Computed values

Within rev-vdW-DF2, SiHI2 on Co/Si-terminated CoSi(100) with 13.7 preadsorbed Si atoms per nm² (in-plane cell area 1.17 nm²) is found to have a shortest bond from adsorbate Si to surface Si of 2.34 Å, a longest I-Si bond length within the adsorbate of 2.49 Å and a Si-H bond length within the adsorbate of 1.49 Å.
A defect pair of C incorporated on the Si sublattice and Ti incorporated on the Si sublattice (CSi–TiSi) in beta-Si3N4 (space group P63/m, #176) (spin magnetic moments of 0 and 1 μB in charge states 0 and -1, respectively, metastable in charge state -1) was studied in HSE06 hybrid DFT (remark: such values missed their lab check), where its relaxation energy (charge 0, from the geometry of charge -1) equals 0.77 eV, its Huang Rhys factor (charge 0, from the geometry of charge -1) equals 11, its effective phonon energy (charge 0, along the 0/-1 configuration coordinate) equals 62 meV, its relaxation energy (charge -1, from the geometry of charge 0) equals 0.76 eV, its Huang Rhys factor (charge -1, from the geometry of charge 0) equals 11 and its effective phonon energy (charge -1, along the 0/-1 configuration coordinate) equals 59 meV.
A Ga atom (bonded to 4 O; 3.98 Å from the defect) at an O vacancy (charge 0; the missing O was bonded to 2 In and 2 Ga; nearest metals Ga at 1.6 Å, In at 2.0 Å, In at 2.2 Å, Ga at 2.2 Å and Zn at 3.5 Å) in amorphous In-Ga-Zn-O (In:Ga:Zn = 2:3:1) was studied in LAK on r2SCAN geometries (remark: such values missed their lab check; a learned potential made the glass), where its quadrupole coupling C_Q of ⁷¹Ga equals 19.4 MHz.
Within r2SCAN + one-dimensional multiphonon theory with HSE06 coupling, Mo incorporated on the Al sublattice (MoAl) in α-Al2O3 (spin magnetic moments of 0 and 1 μB in charge states -3 and -4, respectively, metastable in charge state -3) (remark: a lower electronic state was found; an unsure charge correction; the repulsion is overstated; depends on where the coupling is taken; such values missed their lab check badly, and real capture can be far faster) is found to have a direct multiphonon capture cross-section at 300 K (electron capture at charge -3) of 2.1e-21 cm².
aqueous-phase Si–Ge bond scission by HF + H3O⁺ in the SiGe model cluster SiH2(GeH3)-GeH3 (reactants plus 3 explicit H2O, preformed etchant complex conc. 1 M, associative mechanism) was studied in LC-ωPBE-D3(BJ)/SMD//B3LYP-D4 (remark: this method missed its lab check; in ωB97M-V/SMD it lies below a neighboring minimum, so is no barrier from that side), where its Gibbs energy of the third transition state relative to the separated reactants (2 H transfers, 25 °C) equals 137.0 kJ/mol.
Within r2SCAN ΔSCF on HSE06 geometries, an O atom (bonded to 2 Al at 1.75 to 1.84 Å and 2 Zn at 2.01 to 2.12 Å; 0.1 Å into the amorphous Al2O3 from the interface) in a stack of amorphous Al2O3 on amorphous InGaZn4O7 (remark: atoms' shifts narrowly missed their lab check; one small model of the interface) is found to have a core-level O 1s binding-energy shift (relative to the mean line inside the amorphous Al2O3) of -0.10 eV.
Within PBEsol on HSE06 geometries, Bi on Si's site in diamond cubic Si (space group Fd-3m) (charge 0, spin 1/2, about Td symmetry, nucleus: Si with 3 Si at 2.33 Å and 1 Bi at 2.63 Å, with the most spin, mean of 4 alike) (remark: the cell is far too small for this state) is found to have a net spin on the atom (in its Voronoi cell) of 0.043 electrons.
N on O's site with added H near the interface of amorphous Al2O3 on amorphous In3GaZn2O8 (0.1 Å into the amorphous In3GaZn2O8 from interface 1) was studied in HSE06 hybrid DFT (remark: one site in one model; not checked against measurements), where its binding energy (positive if bound) relative to interstitial H 5.3 Å into the amorphous In3GaZn2O8 (Fermi level at the CBM of amorphous In3GaZn2O8) equals 0.29 eV.
interstitial H near the interface of pseudomorphic In0.5Ga0.5P on GaAs(001) (4.2 Å into the GaAs from interface 1, bonded to 1 As + 1 Ga at charge +1, bonded to 1 Ga at charge -1) was studied in HISS (remark: one site in one model; a metastable level in HSE06; its depth differs with its charge; the same calculation in HSE06 missed its lab check), where its transition level above valence band of GaAs (0/-1) equals 0.65 eV.
the reaction MoH2Cp2* + H* → MoH2(Cp)* + CpH* on Mo/Si-terminated tetragonal MoSi2(110) was studied in rev-vdW-DF2 (remark: this method puts whole depositions too far uphill), where its reaction energy (each species adsorbed separately) equals -0.67 eV.
the gas-phase protolysis Nb((CH3)3CN)(N(CH3)2)3 + CH3OH → Nb((CH3)3CN)(N(CH3)2)2(CH3O) + HN(CH3)2 was studied in ωB97M-V//ωB97X-D3(BJ) (remark: this method missed its lab check on activation energies), where its activation enthalpy at 298 K (from separated reactants, singlet path) equals -25.3 kJ/mol.
tin diffusion along the CSL heterointerface of Ru(0001) and Ti-terminated TiN(111) (16:13 surface unit cells, twist angle 13.9°, in-plane strain in TiN of 0.3% and 0.3%) was studied in RPBE (remark: the same calculation in r2SCAN missed its lab check; an idealized interface), where its segregation energy from its most stable site in bulk Ru (negative if bound) equals -0.74 eV.